Simulation summary

Calculations on La2TiFeO6 (space group P4/mmm) with DFT-PBE yield a lattice constant a of 3.905 Å, a lattice constant c of 7.951 Å, a density of 6.541 g/cm³ and a mean distance to the nearest neighbour of 2.096 Å. With DFT-PBE, we obtain for B5N2P2As (space group Cm) a lattice constant a of 15.56 Å, a lattice constant b of 3.012 Å, a lattice constant c of 4.267 Å, a density of 3.778 g/cm³, a mean distance to the nearest neighbour of 1.731 Å and a β of the conventional cell of 105.8 °. Calculations on SrNiCd (space group Pnma) with DFT-PBE yield a lattice constant a of 7.545 Å, a lattice constant b of 4.373 Å and a lattice constant c of 8.535 Å. Calculations on Ti2Cr2AlN3 (space group P63mc) ((0001) plane strained biaxially by -4.5%) with DFT-PBE yield a lattice constant a of 2.851 Å, a lattice constant c of 23.20 Å, a density of 5.467 g/cm³, a mean distance to the nearest neighbour of 2.098 Å, a shortest distance from Al to its first shell of neighbours of 2.716 Å and a longest distance from Al to its first shell of neighbours of 2.851 Å. With DFT-PBEsol, we obtain for HfSi3CGe3 (space group Pmm2) a lattice constant a of 3.868 Å, a lattice constant b of 7.174 Å, a lattice constant c of 5.561 Å, a density of 5.301 g/cm³, a mean distance to the nearest neighbour of 2.176 Å and a shortest distance from Hf to its first shell of neighbours of 2.175 Å. Calculations on InGa6Sb7 (space group R3m) (-2% [11-20] uniaxial strain) with DFT-PBE yield a lattice constant a of 4.439 Å, a lattice constant c of 76.34 Å, a density of 5.370 g/cm³, a mean distance to the nearest neighbour of 2.696 Å, a shortest distance from Ga to its first shell of neighbours of 2.683 Å and a longest distance from Ga to its first shell of neighbours of 2.709 Å. Calculations on TiMnSi2 (space group P21) (-1% uniaxial strain along [001]) with DFT-PBEsol yield a lattice constant a of 4.662 Å, a lattice constant b of 4.771 Å, a lattice constant c of 4.613 Å, a density of 5.149 g/cm³, a mean distance to the nearest neighbour of 2.358 Å and a shortest distance from Mn to its first shell of neighbours of 2.261 Å. With DFT-r2SCAN, we obtain for MgZnHgTe3 (space group Imm2) (-2% biaxial strain in the (001) plane) a lattice constant a of 4.415 Å, a lattice constant b of 4.431 Å, a lattice constant c of 19.64 Å, a density of 5.818 g/cm³, a mean distance to the nearest neighbour of 2.722 Å and a shortest distance from Hg to its first shell of neighbours of 2.818 Å. Measurements on unstrained K2SiF6 (K2PtCl6 type, Fm-3m) find a = 8.174 Å. Measurements on unstrained K2SiF6 (cubic, Fm-3m) find a density of 2.665 g/cm³ (290 K). With DFT (LDA), we obtain for K2SiF6 (space group Fm-3m) (-0.5% biaxial strain in the (111) plane) a lattice constant a of 7.772 Å, a density of 3.116 g/cm³, a mean distance to the nearest neighbour of 1.930 Å, a shortest distance from K to its first shell of neighbours of 2.751 Å, a longest distance from K to its first shell of neighbours of 2.767 Å and a strain normal to the (111) plane of 0.443 %. Experimentally, Sb2Te3 (R-3m) at ambient pressure has a density of 6.44 g/cm³ (298 K). Experimentally, Sb2Te3 (tetradymite structure, R-3m) at ambient pressure has a = 4.262, c = 30.45 Å. Calculations on Sb2Te3 (space group R-3m) (pressure: 1.5 GPa) with PBE+D3(BJ) yield a lattice constant a of 4.234 Å, a lattice constant c of 29.44 Å, a density of 6.825 g/cm³, a mean distance to the nearest neighbour of 3.016 Å, a shortest distance from Sb to its first shell of neighbours of 2.988 Å and a longest distance from Sb to its first shell of neighbours of 3.126 Å. With PBE+U, we obtain for LiPd2FeO4 (space group P4/nmm) a lattice constant a of 6.926 Å and a lattice constant c of 4.198 Å. With DFT-PBEsol, we obtain for TaNbP2 (space group Pmm2) a lattice constant a of 3.315 Å, a lattice constant b of 3.316 Å, a lattice constant c of 11.28 Å, a density of 8.996 g/cm³, a mean distance to the nearest neighbour of 2.514 Å and a shortest distance from Nb to its first shell of neighbours of 2.514 Å. Calculations on MgLiBi (space group P4/nmm) with DFT-PBEsol yield a lattice constant a of 4.324 Å, a lattice constant c of 7.296 Å, a density of 5.849 g/cm³ and a mean distance to the nearest neighbour of 2.885 Å. Calculations on ordered In0.5Ga0.5Sb (space group P3m1) with DFT-PBEsol yield a lattice constant a of 4.453 Å, a lattice constant c of 7.354 Å, a density of 5.629 g/cm³, a mean distance to the nearest neighbour of 2.698 Å, a shortest distance from Sb to its first shell of neighbours of 2.658 Å and a longest distance from Sb to its first shell of neighbours of 2.822 Å. Calculations on MgZn5S4Te2 (space group P3m1) ((0001) plane strained biaxially by +4.5%) with DFT-PBEsol yield a lattice constant a of 4.149 Å, a lattice constant c of 19.34 Å, a density of 4.231 g/cm³, a mean distance to the nearest neighbour of 2.412 Å, a shortest distance from Te to its first shell of neighbours of 2.597 Å and a longest distance from Te to its first shell of neighbours of 2.777 Å. In experiments on NbO2 (P42/mnm), a = 4.84, c = 2.99 Å (rutile type, powder) and the density is 5.9 g/cm³ (rutile type). With DFT-PBEsol, we obtain for rutile NbO2 a lattice constant a of 4.921 Å, a lattice constant c of 2.883 Å, a density of 5.941 g/cm³ and a mean distance to the nearest neighbour of 2.010 Å. With PBE+D3(BJ), we obtain for MoVS4 (space group P-6m2) ((0001) plane strained biaxially by -0.5%) a lattice constant a of 3.129 Å, a lattice constant c of 11.83 Å, a density of 4.554 g/cm³, a mean distance to the nearest neighbour of 2.368 Å, a shortest distance from Mo to its first shell of neighbours of 2.394 Å and a longest distance from Mo to its first shell of neighbours of 2.394 Å. With DFT-r2SCAN, we obtain for SnSi2Ge3 (space group Imm2) a lattice constant a of 4.046 Å, a lattice constant b of 12.14 Å, a lattice constant c of 5.736 Å, a density of 4.631 g/cm³, a mean distance to the nearest neighbour of 2.432 Å and a shortest distance from Sn to its first shell of neighbours of 2.597 Å. Calculations on Sr2Ni2Sn (space group C2/c) with DFT-PBE yield a lattice constant a of 10.02 Å, a lattice constant b of 5.992 Å, a lattice constant c of 8.103 Å and a β of the conventional cell of 102.5 °. With DFT-PBEsol, we obtain for ordered PbSe0.5Te0.5 (space group Pmc21) ((100) plane strained biaxially by +3%) a lattice constant a of 4.352 Å, a lattice constant b of 4.573 Å, a lattice constant c of 13.08 Å, a density of 7.921 g/cm³, a mean distance to the nearest neighbour of 2.989 Å and a shortest distance from Te to its first shell of neighbours of 3.128 Å. In experiments on LiI (Fm-3m), a = 6 Å (rock salt, X-ray diffraction) and the density is 4.1 g/cm³. Calculations on LiI (space group Fm-3m) with DFT-PBE yield a lattice constant a of 6.021 Å, a density of 4.073 g/cm³, a mean distance to the nearest neighbour of 3.010 Å, a shortest distance from I to its first shell of neighbours of 3.010 Å and a longest distance from I to its first shell of neighbours of 3.010 Å. With PBE+U, we obtain for Sr5NiV4O14 (space group P1) a lattice constant a of 5.713 Å, a lattice constant b of 5.713 Å and a lattice constant c of 11.85 Å. Calculations on YRu3Si2 (space group P6/mmm) ((0001) plane strained biaxially by -1%) with DFT-PBEsol yield a lattice constant a of 5.436 Å, a lattice constant c of 3.651 Å, a density of 7.968 g/cm³, a mean distance to the nearest neighbour of 2.529 Å, a shortest distance from Si to its first shell of neighbours of 2.407 Å and a longest distance from Si to its first shell of neighbours of 2.407 Å. With DFT-PBEsol, we obtain for NaLaHf2O6 (space group I-42m) (pressure: 4 GPa) a lattice constant a of 5.584 Å, a lattice constant c of 8.190 Å, a density of 7.996 g/cm³, a mean distance to the nearest neighbour of 2.139 Å and a mean distance from the Hf site to its 6 nearest neighbours of 2.048 Å.